| formula | system | theory | remark | binding energy of 2 F atoms relative to separate interstitials 5.1 Å into amorphous HfO2 (positive if bound), Fermi level at the amorphous In2O3 valence-band edge [eV] | dissociation energy into 2 separate interstitial F atoms 5.1 Å into amorphous HfO2 (positive if bound), Fermi level at midgap in amorphous In2O3 [eV] | F binding energy, positive when bound, referenced to 2 separate F_i 5.1 Å into a-HfO2, E_F at the CBM of a-In2O3 [eV] |
|---|---|---|---|---|---|---|
| V_O–2F complex near the interface of a-HfO2 on a-In2O3 | 5.4 Å into the amorphous HfO2 from interface 1 | r²SCAN | one site in one model; a nearby site is lower; a lower state of another sort isn't counted; a lower structure may be missing; not checked against measurements | 4.01 | 4.01 | 4.01 |